clean RuAl(110) slab, surface Ru atom (bonded to 6 Al and 4 Ru, and to Mg of the adsorbate; level with the adsorbate-free surface's top heavy atom; one of 2 alike) beside reacted MgCp2 (split into C5H5Mg (on Al and Ru) and C5H5 (on Ru)), adsorbate coverage of 1.00 per nm² | r2SCAN+rVV10 (remark: other products may be lower) | shortest Ru–Al bond 2.54 Å | max. Ru-Al bond distance 2.61 Å | shortest Ru–Ru bond length 2.95 Å | largest bond length d(Ru–Ru) 3.01 Å | Ru–Mg(ads) bond length 2.94 Å